{"compound": "Sn6SiO8", "space_group": "F-43m", "method": "WC", "effective mass of electrons [m0]": 0.45}
{"compound": "KIn3F4", "space_group": "Pm", "method": "r2SCAN", "effective mass of electrons [m0]": 0.61}
{"compound": "Ba3SSe2", "space_group": "Immm, no. 71", "method": "r2SCAN", "remark": "doubtful", "effective mass of electrons [m0]": 0.43}
{"compound": "HgAl2SeTe3", "space_group": "P1, no. 1", "method": "r2SCAN", "remark": "doubtful", "effective mass of electrons [m0]": 0.21}
{"compound": "Rb3PSe4", "space_group": "I-43m, no. 217", "method": "vdW-DF2", "effective mass of electrons [m0]": 0.37}
{"compound": "Rb2Cd2SSe2", "space_group": "C2/m, no. 12", "method": "PBEsol", "effective mass of electrons [m0]": 0.20}
{"compound": "half-Heusler ZrPdGe", "method": "PBEsol", "effective mass of electrons [m0]": 0.68}
{"compound": "BiScO2S", "space_group": "P4mm, no. 99", "method": "r²SCAN+D3(BJ)", "effective mass of electrons [m0]": 0.32}